DFT results

When the reaction SiCH3* + H* → CH4* + Si* on Si-terminated NbSi2(10-12) is calculated with r2SCAN+rVV10//rev-vdW-DF2 (remark: not checked against measurements), the reaction energy for separately adsorbed reactants and products is 0.78 eV.